{"compound": "ordered Sc2Mo0.5W0.5O6", "space_group": "No. 38", "method": "DFT-HSE06", "mean interatomic distance between tungsten and its 4 nearest neighbouring atoms [angstrom]": 1.775}